Computed values

r²SCAN+rVV10//rev-vdW-DF2 predicts that the reaction AlH3Cl* + RhCl2* → AlH2Cl* + RhHCl2* on Al/Rh-terminated RhAl(110) (remark: this method puts whole depositions too far uphill) has a ΔE_rxn (species adsorbed separately) of -0.27 eV.
r2SCAN predicts that an H atom (neighbours Zn at 1.63 Å (which has 3 O), Zn at 2.13 Å (4 O), In at 2.21 Å (4 O); nearest O at 2.75 and 3.02 Å) at an O vacancy holding two H (charge +2; as one H on metal and a hydroxyl; the missing O was bonded to 2 In and 2 Zn; nearest metals Zn at 1.9 Å, Zn at 2.0 Å, In at 2.3 Å, In at 2.7 Å and Ga at 3.5 Å) in low-density a-InGaZnO4 model with ρ = 5.24 g·cm⁻³ (remark: such values missed their lab check, which had only other elements; a learned potential made the glass) has a ²H C_Q of 0.056 MHz and a η (EFG) of 0.34.
PBEsol predicts that a nickel interstitial defect in baddeleyite-type hafnium oxide (at the energy minimum of the migration path) (remark: not checked against measurements) has a P_min (q = 0), lowest principal value of the elastic dipole tensor Pij (P > 0 for expansion) of 3.9 eV, a middle principal value of the elastic dipole tensor Pij at q = 0 (positive = expands the crystal) of 5.4 eV and a largest principal value of the elastic dipole tensor in charge state 0 (positive for lattice expansion) of 12.0 eV.
r2SCAN gives the carbon–nitrogen complex (C_O–N_O) in quartz (silica) [No. 154] (charge +1, C1 symmetry, atom: the defect's N, with 1 C and 2 Si as neighbours) a single-atom spring constant k_max along the stiffest direction with all other atoms clamped of 51.4 eV/Å², a second-largest eigenvalue of the single-atom Hessian (all other atoms frozen) of 27.4 eV/Å² and a self-force constant along the softest principal axis with the rest of the lattice frozen of 11.7 eV/Å².
r²SCAN-D4//ωB97X-D3(BJ) predicts that dissociative ionization of gas-phase POF3 by electron impact to give PF3⁺ + O + 2e⁻ (remark: not checked against measurements) has a thermodynamic energy threshold E_thr at 0 K of 16.70 eV.
ωB97M-V//ωB97X-D3(BJ) gives the encounter complex of CuCl and N2H4 en route to the oxidative-addition product Cu(NH2)2Cl in the gas phase (multiplicity: singlet) (remark: not checked against measurements) an enthalpy relative to the separated reactants at 298 K of -156.1 kJ mol⁻¹.
a mean-field microkinetic model on optB88-vdW//rev-vdW-DF2 (worse than guessing on published processes) gives the thermal ALD cycle Ir(acac)(CO)2 / purge / H2O / purge for Ir on Ir(211) (doses: 10 Pa for 2 s then 100 Pa for 10 s, with 5 s purges, acac: acetylacetonate) (remark: this model missed its lab check; every site acts as a step edge in the model; the precursor already loosens a ligand as it lands; the model has no sink for the precursor's carbon, so any that stays limits growth; unlimited, CVD-like growth from an endless supply of gas, with solid C favoured) a net growth per cycle (GPC) of Ir at 300 °C of 7.7 atoms/nm² and a net growth per cycle (GPC) of Ir at 400 °C of 35 atoms/nm².
r2SCAN gives cleavage on the (210) plane of MgO [Fm-3m] (cut between atomic planes 0.94 Å apart, with Mg and O outermost on both sides) a bonds cut per unit area of the cleavage plane of 30.5 per nm² and a P-wave modulus perpendicular to the plane of 350 GPa.
ωB97M-V//ωB97X-D3(BJ) gives the O2CH⁻ + Mn DEA channel of gaseous Mn(O2CH) (remark: not checked against measurements) a thermodynamic energy threshold E_thr at 0 K of 0.13 eV.
detailed balance with unit sticking on r²SCAN+rVV10//rev-vdW-DF2 predicts that O2 on the Ni/Si-terminated NiSi(010) surface (b < a < c setting) (remark: the same calculation in rev-vdW-DF2 missed its lab check on binding energies; some starts fell apart, so it may be short-lived) has a log10 of the rate constant for desorption in s⁻¹ at 200 °C of -19.4, a log10 of the rate constant for desorption in s⁻¹ at 300 °C of -13.2 and a log10 of the rate constant for desorption in s⁻¹ at 400 °C of -8.8.
r²SCAN+rVV10 predicts that the short-circuited Pt/BaTiO3/Pt heterostructure (tetragonal P4mm film, all layers (001)-oriented) (13 cation planes thick, ending in BaO, fcc Pt strained to fit the film, abrupt single-domain model) (remark: not checked against measurements) has a minimum principal strain of the electrode matched to the film (tensile positive) of 0.8 % and a first principal strain ε1 of the electrode lattice-matched to the film (tension positive) of 0.8 %.
HSE06 at r²SCAN's lattice predicts that interstitial C next to interstitial C in diamond cubic Si [Fd-3m] (charge -1, C2h symmetry, local vibrational mode: the highest of 5, shared by the defect's C and C) has an ω_harm (64-site cell, 1 k-point) of 1174 cm^-1.
r²SCAN on r²SCAN+rVV10 geometries gives an F atom (bonded to 3 W of the surface) of reacted HF (split into F (on W) and H (on W)) on bare W(110) (coverage 0.88 per nm²) (remark: other products may be lower) a F Bader charge (ground state) of -0.75 e, a net Bader charge of the core-ionized fluorine atom, core-hole charge included of -0.09 e and a Bader electron gain ΔN of the adsorbate in response to core ionization (overestimates the transferred charge) of 0.34.
r²SCAN + T-matrix gives beryllium replacing carbon in 3C-silicon carbide (q = +4, Be displaced from the lattice site on relaxation, similar to a vacancy–interstitial complex) (remark: not checked against measurements; the defect's scattering is probably a little low; a weak resonance can come from the cell's size) a phonon-scattering resonance frequency f_res of 6.1 THz.
r²SCAN+rVV10 gives a (11-20) slab in vacuum with 10 cation layers cleaved from bulk wurtzite GaN (space group P6_3mc) (H2O uptake: 4 per 29 Å² per face) (remark: not checked against measurements) an average metal–NH2 bond length of surface μ_2-NH2 of 1.96 Å, an average Bader charge of surface NH2 bonded to 2 cations of -0.47 e, an average Bader charge of surface NH3 not bonded to any cation of 0.04 e, a mean surface M–(μ_2-O) bond distance of 1.83 Å, a mean Bader charge of 2-coordinate oxygen at the surface of -1.29 e and a mean surface M–(μ_3-O) bond distance of 1.90 Å.
rev-vdW-DF2 predicts that substitutional defect Ge_Ga in an unsupported GaSe sheet one monolayer thick has a most stable charge state for EF at midgap of 1 e.
r2SCAN gives the 11 O atoms (those within 4 Å of the defect) at interstitial H (charge -1; as H on metal; nearest metals In at 1.8 Å, Zn at 1.9 Å, Ga at 2.7 Å, In at 2.9 Å and In at 3.3 Å) in amorphous In-Ga-Zn-O (In:Ga:Zn = 3:1:1) (remark: not checked against measurements; a learned potential made the glass; usually not the lowest form at this charge; without the cell's charged background, about 0.2 eV higher per unit of positive charge) a mean initial-state ΔEB(O 1s) relative to the same atoms with no defect of -0.09 eV.
ωB97M-V//ωB97X-D3(BJ) predicts that gaseous Al(acac)2⁻ (singlet, anion of: bis(acetylacetonato)aluminium) (remark: a ground state's spin is unsure; spin-contaminated) has a ΔE_elec(triplet − singlet) of 0.02 eV.
HSE06 ΔSCF on r²SCAN+rVV10 geometries gives an N atom (bonded to 2 C and Zr, and to Al of the surface; one of 2 alike) of intact adsorbed ZrCp(NMe2)3 on clean α-Al2O3(0001) slab (adsorbate coverage of 0.73 per nm²) (remark: its lab check passed, but had no case like this; partly dissociated, with a bond stretched by over 18%; at best metastable, as a reacted form is lower) a N 1s binding energy (referenced to the vacuum level of the adsorbate-free surface, calibrated to one measured line) of 403.35 eV.
transition-state theory on optB88-vdW//r²SCAN+rVV10 predicts that the reaction [C5H14NSi]* + TaCl5 → Cl* + [C5H14NSi]TaCl4* at a full inhibitor layer of (dimethylamino)trimethylsilane (bound by SiMe3(NMe2) → SiC5H14N* + ½ H2; 2.0 per nm²) on bare Mo(110) slab (supercell area 1.54 nm², p_gas = 10 Pa) (remark: not checked against measurements; an upper limit; with estimated vibrations) has a decadic logarithm of the reaction probability per incident molecule at 400 °C of -0.1.
HSE06 predicts that an O vacancy near the interface of a-Al2O3 on In2O3(001) in the bixbyite (Ia-3) structure (distance to interface 1 = 5.2 Å, in a-Al2O3, Al coordination number 3) (remark: one site in one model; one charge is only metastable; the defect moves or rebonds away from this site; not converged with the cell's size; this method missed its lab check; includes rebonding) has a vertical level above valence band of bixbyite In2O3 (charge 0 to +1) of 0.85 eV and an offset ΔQ of the potential energy minima in the configuration coordinate diagram, +1/0 of 12.4 amu^½ Å.
r²SCAN-D4//ωB97X-D3(BJ) predicts that gaseous W(HCOO)(OH)Cl2 (remark: the singlet is spin-contaminated, so the true gap may be twice this; strong spin-orbit coupling is left out) has an E(singlet) − E(triplet) of 36.4 kJ mol⁻¹.
r²SCAN+rVV10 predicts that ZrO2 (polar orthorhombic, No. 29) doped with Sr and Mo on 3.12% and 3.12% of the cation sites respectively (fully relaxed, single Zr30SrMoO64 SQS) has an average Born effective charge of Sr of 2.66 e, an average Born effective charge of Zr of 5.39 e, an average Born effective charge of Mo of 6.43 e and an average Born effective charge of O of -2.67 e.
PW6B95-D3(BJ)//ωB97X-D3(BJ) predicts that an intermediate of the gas-phase ligand exchange CoCp2 + AlH3 → CoHCp + AlH2Cp (doublet, with both the old and the new bonds) (remark: not checked against measurements) has an enthalpy relative to the separated reactants at 298 K of -59.5 kJ mol⁻¹.